Crystal & Space group & System & Functional & Remark & Result \\
\hline
Al2La & Fd-3m & off-center Cl on Al's site & PBEsol & not checked against measurements & formation energy relative to that of Cl's most stable site (extreme Al-rich limit, where a native defect costs no energy) 2.01 eV; formation energy relative to that of Cl's most stable site (extreme La-rich limit, where a native defect costs no energy) 0.00 eV; formation energy relative to that of Cl's most stable site (chemical potentials midway between their two extremes) 0.22 eV \\
OsAl & Pm-3m & Cl on Al's site & RPBE & not checked against measurements & formation energy relative to that of Cl's most stable site (extreme Os-rich limit, where a native defect costs no energy) 0.05 eV; formation energy relative to that of Cl's most stable site (extreme Al-rich limit, where a native defect costs no energy) 2.01 eV; formation energy relative to that of Cl's most stable site (chemical potentials midway between their two extremes) 1.03 eV \\
Al3Y & P63/mmc & interstitial Cl & PBEsol & not checked against measurements & formation energy relative to that of Cl's most stable site (extreme Al-rich limit, where a native defect costs no energy) 0.64 eV; formation energy relative to that of Cl's most stable site (extreme Y-rich limit, where a native defect costs no energy) 1.53 eV; formation energy relative to that of Cl's most stable site (chemical potentials midway between their two extremes) 1.02 eV \\
Rh2Si & Pnma & Cl on Rh's site, the 4c Rh site whose nearest neighbor is Si at 2.39 Å & PBEsol & not checked against measurements & formation energy relative to that of Cl's most stable site (extreme Rh-rich limit, where a native defect costs no energy) 2.80 eV; formation energy relative to that of Cl's most stable site (extreme Si-rich limit, where a native defect costs no energy) 0.61 eV; formation energy relative to that of Cl's most stable site (chemical potentials midway between their two extremes) 0.73 eV \\
cobalt disilicide (CoSi$_{2}$) & Fm$\bar{3}$m & substitutional Cl impurity at the Co site (Cl$_\text{Co}$) & PBEsol & not checked against measurements & formation energy relative to that of Cl's most stable site (extreme Co-rich limit, where a native defect costs no energy) 0.13 eV; formation energy relative to that of Cl's most stable site (extreme Si-rich limit, where a native defect costs no energy) 0.00 eV; formation energy relative to that of Cl's most stable site (chemical potentials midway between their two extremes) 0.00 eV \\
Al$_{3}$Li & Pm$\bar{3}$m & Cl substituting for Li in an off-center position & r2SCAN & not checked against measurements & formation energy relative to that of Cl's most stable site (extreme Al-rich limit, where a native defect costs no energy) 0.96 eV; formation energy relative to that of Cl's most stable site (extreme Li-rich limit, where a native defect costs no energy) 1.45 eV; formation energy relative to that of Cl's most stable site (chemical potentials midway between their two extremes) 1.21 eV \\
AlPd & P2$_{1}$3 & Cl in an interstitial position (Cl$_\text{i}$) & r2SCAN & not checked against measurements; a host atom left its site as it relaxed; may not be converged with the cell's size & formation energy relative to that of Cl's most stable site (extreme Pd-rich limit, where a native defect costs no energy) 3.22 eV; formation energy relative to that of Cl's most stable site (extreme Al-rich limit, where a native defect costs no energy) 2.95 eV; formation energy relative to that of Cl's most stable site (chemical potentials midway between their two extremes) 2.43 eV \\
ruthenium monosilicide (RuSi) & Pm$\bar{3}$m & substitutional Cl impurity at the Si site (Cl$_\text{Si}$) & RPBE & not checked against measurements & formation energy relative to that of Cl's most stable site (extreme Ru-rich limit, where a native defect costs no energy) 0.00 eV; formation energy relative to that of Cl's most stable site (extreme Si-rich limit, where a native defect costs no energy) 0.97 eV; formation energy relative to that of Cl's most stable site (chemical potentials midway between their two extremes) 0.00 eV \\
niobium disilicide (NbSi$_{2}$) & P6$_{2}$22 & Cl in an interstitial position (Cl$_\text{i}$) & RPBE & not checked against measurements; a host atom left its site as it relaxed & formation energy relative to that of Cl's most stable site (extreme Nb-rich limit, where a native defect costs no energy) 4.43 eV; formation energy relative to that of Cl's most stable site (extreme Si-rich limit, where a native defect costs no energy) 3.59 eV; formation energy relative to that of Cl's most stable site (chemical potentials midway between their two extremes) 3.38 eV \\
AuAl & P21/m, no. 11 & chlorine atom occupying an aluminum lattice site, the 2e Al site whose nearest neighbor is Au at 2.61 Å, cell with β = 92° & RPBE & not checked against measurements & formation energy relative to that of Cl's most stable site (extreme Au-rich limit, where a native defect costs no energy) 0.09 eV; formation energy relative to that of Cl's most stable site (extreme Al-rich limit, where a native defect costs no energy) 1.81 eV; formation energy relative to that of Cl's most stable site (chemical potentials midway between their two extremes) 0.95 eV \\
Pd2Al3 & P-3m1 & off-center Cl on Al's site, the 1a Al site & PBEsol & not checked against measurements & formation energy relative to that of Cl's most stable site (extreme Pd-rich limit, where a native defect costs no energy) 1.06 eV; formation energy relative to that of Cl's most stable site (extreme Al-rich limit, where a native defect costs no energy) 2.47 eV; formation energy relative to that of Cl's most stable site (chemical potentials midway between their two extremes) 1.72 eV \\
Ni5Al3 & Cmmm, no. 65 & chlorine atom occupying an aluminum lattice site, the 4j Al site, with the a axis shorter than b & r2SCAN & not checked against measurements & formation energy relative to that of Cl's most stable site (extreme Ni-rich limit, where a native defect costs no energy) 0.00 eV; formation energy relative to that of Cl's most stable site (extreme Al-rich limit, where a native defect costs no energy) 0.23 eV; formation energy relative to that of Cl's most stable site (chemical potentials midway between their two extremes) 0.00 eV \\
Al$_{3}$Lu & Pm$\bar{3}$m & Cl in an interstitial position (Cl$_\text{i}$) & RPBE & not checked against measurements; a host atom left its site as it relaxed; may not be converged with the cell's size & formation energy relative to that of Cl's most stable site (extreme Al-rich limit, where a native defect costs no energy) 1.13 eV; formation energy relative to that of Cl's most stable site (extreme Lu-rich limit, where a native defect costs no energy) 1.47 eV; formation energy relative to that of Cl's most stable site (chemical potentials midway between their two extremes) 1.06 eV \\
Al3Nb & I4/mmm & Cl on Al's site, the 4d Al site, D022 structure & r2SCAN & not checked against measurements & formation energy relative to that of Cl's most stable site (extreme Al-rich limit, where a native defect costs no energy) 3.17 eV; formation energy relative to that of Cl's most stable site (extreme Nb-rich limit, where a native defect costs no energy) 0.13 eV; formation energy relative to that of Cl's most stable site (chemical potentials midway between their two extremes) 0.98 eV \\
rhodium aluminide (RhAl) & Pm$\bar{3}$m & Cl in an interstitial position (Cl$_\text{i}$) & r2SCAN & not checked against measurements; may not be converged with the cell's size & formation energy relative to that of Cl's most stable site (extreme Rh-rich limit, where a native defect costs no energy) 4.17 eV; formation energy relative to that of Cl's most stable site (extreme Al-rich limit, where a native defect costs no energy) 4.17 eV; formation energy relative to that of Cl's most stable site (chemical potentials midway between their two extremes) 3.35 eV \\
scandium monosilicide (ScSi) & Cmcm & Cl substituting for Si in an off-center position & PBEsol & not checked against measurements & formation energy relative to that of Cl's most stable site (extreme Sc-rich limit, where a native defect costs no energy) 0.00 eV; formation energy relative to that of Cl's most stable site (extreme Si-rich limit, where a native defect costs no energy) 0.67 eV; formation energy relative to that of Cl's most stable site (chemical potentials midway between their two extremes) 0.00 eV \\
PtAl & P213 & off-center Cl on Pt's site & r2SCAN & not checked against measurements & formation energy relative to that of Cl's most stable site (extreme Pt-rich limit, where a native defect costs no energy) 0.95 eV; formation energy relative to that of Cl's most stable site (extreme Al-rich limit, where a native defect costs no energy) 0.00 eV; formation energy relative to that of Cl's most stable site (chemical potentials midway between their two extremes) 0.00 eV \\
CuAl & C2/m & off-center Cl on Al's site, the 4i Al site whose nearest neighbor is Cu at 2.43 Å, cell with β = 125° & r2SCAN & not checked against measurements & formation energy relative to that of Cl's most stable site (extreme Cu-rich limit, where a native defect costs no energy) 0.00 eV; formation energy relative to that of Cl's most stable site (extreme Al-rich limit, where a native defect costs no energy) 0.61 eV; formation energy relative to that of Cl's most stable site (chemical potentials midway between their two extremes) 0.16 eV \\
AlHf & Cmcm & Cl in an interstitial position (Cl$_\text{i}$) & PBEsol & not checked against measurements & formation energy relative to that of Cl's most stable site (extreme Hf-rich limit, where a native defect costs no energy) 1.27 eV; formation energy relative to that of Cl's most stable site (extreme Al-rich limit, where a native defect costs no energy) 0.11 eV; formation energy relative to that of Cl's most stable site (chemical potentials midway between their two extremes) 0.69 eV \\
OsSi & Pm-3m & off-center Cl on Os's site & PBEsol & not checked against measurements & formation energy relative to that of Cl's most stable site (extreme Os-rich limit, where a native defect costs no energy) 2.61 eV; formation energy relative to that of Cl's most stable site (extreme Si-rich limit, where a native defect costs no energy) 0.00 eV; formation energy relative to that of Cl's most stable site (chemical potentials midway between their two extremes) 0.32 eV \\
trinickel silicide (Ni$_{3}$Si) & Pm$\bar{3}$m & Cl in an interstitial position (Cl$_\text{i}$) & r2SCAN & not checked against measurements; a host atom left its site as it relaxed & formation energy relative to that of Cl's most stable site (extreme Ni-rich limit, where a native defect costs no energy) 4.29 eV; formation energy relative to that of Cl's most stable site (extreme Si-rich limit, where a native defect costs no energy) 2.99 eV; formation energy relative to that of Cl's most stable site (chemical potentials midway between their two extremes) 3.50 eV \\
molybdenum disilicide (MoSi$_{2}$) & I4/mmm & Cl substituting for Mo in an off-center position & r2SCAN & not checked against measurements & formation energy relative to that of Cl's most stable site (extreme Mo-rich limit, where a native defect costs no energy) 6.27 eV; formation energy relative to that of Cl's most stable site (extreme Si-rich limit, where a native defect costs no energy) 0.00 eV; formation energy relative to that of Cl's most stable site (chemical potentials midway between their two extremes) 1.85 eV \\
titanium disilicide (TiSi$_{2}$) & Cmcm & substitutional Cl impurity at the Si site (Cl$_\text{Si}$), the 4c Si site whose nearest neighbor is Si at 2.38 Å & r2SCAN & not checked against measurements & formation energy relative to that of Cl's most stable site (extreme Ti-rich limit, where a native defect costs no energy) 0.00 eV; formation energy relative to that of Cl's most stable site (extreme Si-rich limit, where a native defect costs no energy) 0.00 eV; formation energy relative to that of Cl's most stable site (chemical potentials midway between their two extremes) 0.00 eV \\
tantalum (Ta) & Im$\bar{3}$m & Cl in an interstitial position (Cl$_\text{i}$) & PBEsol & not checked against measurements & formation energy relative to that of Cl's most stable site 0.00 eV \\